First-principles data

Within PBEsol on r2SCAN geometries, a K-for-Ru substitution in ruthenium monosilicide in Pm-3m (remark: not checked against measurements; may not be converged with the cell's size) is found to have a heat of solution of potassium (references: bulk K and bulk Ru) of 7.53 eV. A C atom (in C9H21O3Ti; bonded to 3 H and C; one of 6 alike) of reacted Ti(OiPr)4 (split into C9H21O3Ti (on O and Zr) and C3H7O (on Zr)) on clean (-111) face of ZrO2 in the monoclinic phase (coverage 0.56 per nm²) was studied in HSE06 ΔSCF on r2SCAN+rVV10 geometries (remark: not checked against measurements; other products may be lower), where its core-level C 1s binding-energy shift (relative to C bonded to 3 H and C in gaseous Ti(OiPr)4) equals -0.15 eV. Within r2SCAN+rVV10//rev-vdW-DF2, SiHN(C(CH3)(NCH3))(CH3)(ads) → SiN(C(CH3)(NCH3))(CH3)(ads) + H(ads) on NiSi(010) with Ni/Si termination (axes b < a < c) (remark: the same calculation in rev-vdW-DF2 missed its lab check) is found to have an E_TS − E_IS, with the adsorbed reactant as initial state of 0.66 eV. Within DFT (r2SCAN), an O atom (bonded to 3 Ga; 3.60 Å from the defect) at an O vacancy holding two H (charge +2; as one H on metal and a hydroxyl; the missing O was bonded to 1 In and 2 Ga; nearest metals Ga at 1.8 Å, Ga at 1.9 Å, In at 2.3 Å, Ga at 3.1 Å and Ga at 3.3 Å) in amorphous In-Ga oxide (In:Ga = 1:5) (remark: such values missed their lab check; a learned potential made the glass) is found to have a ¹⁷O quadrupole coupling constant (C_Q) of 5.13 MHz and a quadrupole asymmetry parameter η of 0.27. the aqueous cleavage of the Si-Cl bond of Si(SiH3)3-Cl (a cluster model of silicon after a halogen's etch) by NH3 (3 further explicit waters, etchant at 1 mol/L, associative path) was studied in PBE0-D3(BJ)/SMD//B3LYP-D4 (remark: this method missed its lab check; the change with temperature is unreliable; rough, as its top isn't a saddle), where its log10 k (Eyring, per bond, k in s⁻¹, 80 °C, 1 M etchant) equals 5.0. Within r2SCAN+rVV10, a slab model of the orthorhombic Pca21 HfO2 (101) surface (free-standing, 8 cation layers) (polar axis c, with 2 × (F⁻ added on the positive face and O replaced by F on the negative face) per 36 Å² cell) (remark: not checked against measurements; it may have no barrier to the lower form; only metastable) is found to have a cation interlayer relaxation Δd_1,2 vs. bulk (counted from the P+ surface) of -8.5 %, a cation interlayer relaxation Δd_2,3 vs. bulk (counted from the P+ surface) of 3.6 %, a cation interlayer relaxation Δd_3,4 vs. bulk (counted from the P+ surface) of -4.8 %, a cation interlayer relaxation Δd_4,5 vs. bulk (counted from the P+ surface) of -0.9 %, a cation interlayer relaxation Δd_5,6 vs. bulk (counted from the P+ surface) of -1.8 % and a cation interlayer relaxation Δd_6,7 vs. bulk (counted from the P+ surface) of 11.4 %. acid hydrolysis of the Zr–O bond in the ZrO2 cluster model Zr(OH)3-OZr(OH)3 by aqueous H3O⁺ (3 further explicit waters, etchant at 1 mol/L, hydrolysis) was studied in ωB97M-V/SMD//B3LYP-D4 (remark: this method missed its lab check; the metal has fewer neighbors than in many solids, so may react far more easily than its film; the metal may hold too few waters; ωB97M-V's barriers on metals are below measured ones; forms with a further bridge, which can be much lower, were left out), where its Gibbs free energy barrier at 25 °C (largest rise from the reactants or any preceding minimum) equals 53.5 kJ/mol and its log10 k (Eyring, per bond, k in s⁻¹, 25 °C, 1 M etchant) equals 3.4. Within hybrid DFT (HSE06), an Os-for-Sn substitution in rutile tin dioxide in P42/mnm (charge +1, spin 3/2, about D2h symmetry, nucleus: Sn with 6 O at 2.05 to 2.12 Å, 3.72 Å from the atom with the most spin, mean of 4 alike) (remark: the isotropic part lacks core polarization) is found to have an isotropic component of the tin-119 hyperfine tensor of -14.8 MHz and an axial component b of the tin-119 hyperfine tensor (A∥ = A_iso + 2b) of -1.68 MHz. Vacancy-mediated Os diffusion in zirconium carbide in Fm-3m (on Zr's site, paired with a vacancy of Zr) was studied in DFT (r2SCAN) (remark: this method missed its lab check; a lower path may be missing), where its activation energy of diffusion at a fixed vacancy concentration equals 3.29 eV. Within DFT (r2SCAN), vacancy-mediated Mo diffusion in hafnium carbide in Fm-3m (on Hf's site, paired with a vacancy of Hf, rich limits set by the pure elements or spontaneous vacancies, ignoring other compounds) (remark: this method missed its lab check; a lower path may be missing; diffusion in real samples may be far faster) is found to have an E_a for diffusion, equilibrium c_v, Hf-rich of 13.25 eV and an E_a for diffusion, equilibrium c_v, C-rich of 11.81 eV. the aqueous oxidation of the Si-Si bond of SiF3-SiH2BH3⁻ (a cluster model of boron-doped silicon) by H2O2 (3 further explicit waters, etchant at 1 mol/L, multistep oxidation) was studied in ωB97M-V/C-PCM//B3LYP-D4 (remark: this method missed its lab check; the change with temperature is unreliable), where its log10 k (Eyring, per bond, k in s⁻¹, 80 °C, 1 M etchant) equals -3.6. the third transition state in the aqueous cleavage of the Si-Si bond of Si(OH)3-Si(SiH3)3 (a cluster model of silicon) by HF2⁻ (3 further explicit waters, etchant at 1 mol/L, associative path; at this point: 3 H transfers) was studied in ωB97M-V/SMD//B3LYP-D4, where its IAO charge on the central Si atom equals 1.96 e and its IAO charge on the leaving Si equals -0.33 e. Within DD-PBE0 on HSE06 geometries, a Zn-for-La substitution in hexagonal lanthanum oxide (charge 0, spin 1/2, about Cs symmetry, nucleus: Zn with 4 O at 2.00 to 2.11 Å, part of the defect, 3.33 Å from the atom with the most spin) (remark: a lower, rearranged state exists; the isotropic part lacks core polarization) is found to have an isotropic hyperfine coupling constant of ⁶⁷Zn of -2.19 MHz and a b(⁶⁷Zn) (hyperfine convention A∥ = a + 2b) of 0.08 MHz. Within LAK on r2SCAN geometries, an O atom (neighbours Ga at 1.89 Å (which has 4 O), Ga at 1.97 Å (4 O), In at 2.23 Å (6 O), In at 2.43 Å (5 O); 3.97 Å from the defect) at an O vacancy (charge +2; the missing O was bonded to 2 In and 2 Ga; nearest metals Ga at 2.0 Å, Ga at 2.1 Å, In at 2.6 Å, In at 2.7 Å and In at 3.6 Å) in indium gallium oxide (amorphous, 3 In per 1 Ga) (remark: such values missed their lab check; a learned potential made the glass; the sign means little, as η is near 1) is found to have a ¹⁷O quadrupole coupling constant (C_Q) of -3.43 MHz and a quadrupole asymmetry parameter η of 0.86. Cd-doped wurtzite ZnS with Cd on 41.7% of cation sites (stress-free, one quasi-random Zn28Cd20S48 cell) was studied in DFT (PBEsol) (remark: not checked against measurements), where its √(C_33^D/ρ) equals 5.20 km s⁻¹. Within BEEF-vdW on rev-vdW-DF2 geometries, an ordered monolayer of the carboxylic acid C12H22O2 (R-COOH → RCOO* + ½ H2, R = undec-10-enyl) on clean Pt(111) (remark: this kind of calculation missed its lab check) is found to have an energetically most favorable coverage on a per-molecule basis (out of 3.75, 4.28 and 5) of 3.75 molecules/nm². Within DFT (r2SCAN), a Ga atom (bonded to 5 O and 1 H; to 5 O without the defect; 1.83 Å from the defect) at interstitial H (charge -1; as H on metal; nearest metals Zn at 1.6 Å, Ga at 1.8 Å, Ga at 2.4 Å, Ga at 2.8 Å and Ga at 2.9 Å) in a-InGaZnO (In:Ga:Zn = 1:4:1) (remark: not checked against measurements; a learned potential made the glass; usually not the lowest form at this charge; includes a lasting rearrangement of the glass; without the cell's charged background, about 0.2 eV higher per unit of positive charge; with the core hole its sign may differ) is found to have an initial-state ΔBE(Ga 1s) vs. the Ga mean in the defect-free film of -0.02 eV and an initial-state contribution to the Ga 1s binding energy shift, referenced to the same atom with no defect present of -0.36 eV. Co on In's site in ZnInGaO4 in R3m (ordered model, neutral, 1e20 defects/cm³) was studied in r2SCAN + T-matrix and Boltzmann transport (remark: this method missed its lab check; the real, disordered material conducts heat much less well), where its lattice thermal conductivity along the c axis at 300 K equals 16.5 W/m-K. Within PBEsol on HSE06 geometries, Ag on Ge's site in rutile GeO2 in P42/mnm (charge -1, spin 1, about D2h symmetry, nucleus: Ge with 6 O at 1.82 to 1.92 Å, 3.46 Å from the atom with the most spin, mean of 4 alike) (remark: the isotropic part lacks core polarization) is found to have a ⁷³Ge isotropic HF parameter a of -3.86 MHz and a uniaxial part (A∥ − A_iso)/2 of the Ge-73 hyperfine tensor of -0.21 MHz. gaseous Mg(NH2)(OtBu) (name: amido(tert-butoxo)magnesium) was studied in CCSD(T)//ωB97X-D3(BJ) (remark: not checked against measurements), where its VIE equals 8.89 eV, its adiabatic IE with rearrangement upon ionization equals 8.63 eV, its electron affinity E(optimized neutral) − E(optimized anion) equals 0.32 eV and its anion vertical electron detachment energy (VEDE) equals 1.10 eV. Within r2SCAN+rVV10//rev-vdW-DF2, the transfer of one hydrogen atom from CH3CH2OH* to the surface, leaving CH3CH2O*, on Rh(111) initially covered with 1.9 Cp rings/nm² (1.57 nm² cell) (remark: the same calculation in rev-vdW-DF2 missed its lab check on clean surfaces' barriers; the slab's lower magnetic state isn't used) is found to have an E_TS − E_IS, with the adsorbed reactant as initial state of 0.65 eV and a reverse E_a relative to isolated adsorbed products of 0.94 eV. gaseous Ti(GeH3)(NMe2)3 (name: tris(dimethylamido)(germyl)titanium) was studied in G0W0@ωB97X-D3(BJ)//ωB97X-D3(BJ) (remark: not checked against measurements), where its binding energy of occupied level 13, counted from the highest, with levels of like energy grouped equals 19.9 eV, its binding energy of occupied level 14, counted from the highest, with levels of like energy grouped equals 22.9 eV and its binding energy of occupied level 15, counted from the highest, with levels of like energy grouped equals 27.2 eV. S at a substitutional site paired with Se at a substitutional site in silicon (net spin 1 μB at charge +1 and 0 μB at charge 0) was studied in DFT (r2SCAN) (remark: depends on the cell's size; such energies were too low in their lab check), where its vertical luminescence energy for conduction-band electron capture, initial defect charge +1 equals 0.09 eV, its vertical photoionisation energy for electron release from charge state 0 equals 0.11 eV, its vertical emission energy for radiative capture of a hole by the defect in charge state 0 equals 0.66 eV and its vertical photoionization energy for hole emission from charge state +1 equals 0.68 eV. CuPd in Pm-3m (in tension along [100], other stresses relaxed) was studied in DFT (PBEsol) (remark: not checked against measurements; in r2SCAN an instability sets in before the peak), where its critical engineering strain ε_c at peak tensile stress equals 6.8 %.